According to HISS, H_i point defect near the interface of a-Al2O3 on a-SiO2 (within amorphous SiO2, 1.5 Å off interface 2, attached to 1 O in charge state q = +1, to 1 Al in charge state q = -1) (remark: one site in one model; shallow levels aren't counted) has an equilibrium trap charge state with E_F at E_v of a-Al2O3 of 1 e and a charge state of lowest formation energy at the conduction band minimum of amorphous Al2O3 of -1 e.